Computed values

With ωB97X-D3(BJ), we obtain for gaseous BH2(NMe3)⁺ (singlet, cation of: dihydrido(trimethylamine)boron) a Hirshfeld charge on B of 0.29 e, a Hirshfeld atomic charge of each terminal H bound to the B centre of -0.02 e and a Hirshfeld charge on the trimethylamine ligand of 0.75 e.

Calculations on gaseous BCl(AsH3) (name: (arsine)chloroboron) with ωB97X-D3(BJ) (remark: the neutral has a lower form) yield a Hirshfeld charge on B of -0.01 e, a Hirshfeld charge on Cl of 0.00 e and a Hirshfeld charge on the arsine ligand of 0.01 e.

Calculations on gaseous BH3(OH2) (name: aquatrihydridoboron) with ωB97X-D3(BJ) yield a Hirshfeld charge on B of -0.04 e, a Hirshfeld atomic charge of each terminal H bound to the B centre of -0.11 e and a Hirshfeld charge on the aqua ligand of 0.34 e.

Calculations on gaseous BCl3(thf)⁻ (doublet, rearranged, anion of: trichloro(tetrahydrofuran)boron) with ωB97X-D3(BJ) yield a Hirshfeld charge on B of 0.10 e, a lowest Cl Hirshfeld atomic charge of -0.28 e, a highest Hirshfeld charge on any Cl atom of -0.26 e, a Hirshfeld spin density on B of 0.00 and a Hirshfeld spin density on each chlorine atom of 0.00.

With ωB97X-D3(BJ), we obtain for gaseous B(AsH3)⁺ (singlet, cation of: (arsine)boron) a Hirshfeld charge on B of 0.38 e and a Hirshfeld charge on the arsine ligand of 0.62 e.

Calculations on gaseous BH3(SMe2)⁺ (doublet, cation of: (dimethyl sulfide)trihydridoboron) with ωB97X-D3(BJ) yield a Hirshfeld charge on B of 0.09 e, a lowest Hirshfeld charge on a terminal H atom bonded to the central B of -0.01 e, a maximum Hirshfeld charge among terminal H ligands on the B center of 0.10 e, a Hirshfeld charge on the dimethyl sulfide ligand of 0.72 e, a Hirshfeld spin density on B of 0.43 and a lowest Hirshfeld atomic spin population of any monatomic H ligand on the central B of 0.02.

Calculations on gaseous BMeCl2⁺ (doublet, cation of: dichloro(methyl)borane) with ωB97X-D3(BJ) yield a Hirshfeld charge on B of 0.27 e, a Hirshfeld charge on the CH₃ ligand of 0.34 e, a lowest Cl Hirshfeld atomic charge of 0.17 e, a highest Hirshfeld charge on any Cl atom of 0.22 e, a Hirshfeld spin density on B of 0.14 and an integrated Hirshfeld spin density on the methyl group of 0.51.

Calculations on gaseous BOBr⁺ (doublet, cation of: bromooxoboron) with ωB97X-D3(BJ) yield a Hirshfeld charge on B of 0.49 e, a Hirshfeld charge on O of 0.03 e, a Hirshfeld charge on Br of 0.48 e, a Hirshfeld spin density on B of -0.01, a Hirshfeld spin density on O of 0.75 and a Hirshfeld spin density on Br of 0.26.

Calculations on gaseous BMe3(NH3) (name: amminetrimethylboron) with ωB97X-D3(BJ) yield a Hirshfeld charge on B of 0.06 e, a charge per CH3 ligand (Hirshfeld) of -0.15 e and a Hirshfeld charge of the ammine ligand of 0.39 e.

Calculations on gaseous BHMeCl⁻ (doublet, anion of: chloro(methyl)borane) with ωB97X-D3(BJ) (remark: the ion is at best metastable) yield a Hirshfeld charge on B of -0.24 e, a Hirshfeld (stockholder) charge of the terminal H directly attached to the central B of -0.14 e, a Hirshfeld charge on the CH₃ ligand of -0.28 e, a Hirshfeld charge on Cl of -0.34 e, a Hirshfeld spin density on B of 0.70 and a net Hirshfeld spin population at the lone H ligand of the central B of 0.06.

With ωB97X-D3(BJ), we obtain for gaseous BH(AsH3)⁺ (doublet, rearranged, cation of: (arsine)hydridoboron) a Hirshfeld charge on B of 0.23 e and a Hirshfeld spin density on B of 0.19.

Calculations on gaseous B(CO)⁻ (triplet, anion of: carbonylboron) with ωB97X-D3(BJ) yield a Hirshfeld charge on B of -0.56 e, a sum of Hirshfeld atomic charges over the CO ligand of -0.44 e, a Hirshfeld spin density on B of 0.86 and an integrated spin density on the CO ligand (Hirshfeld partitioning) of 1.14.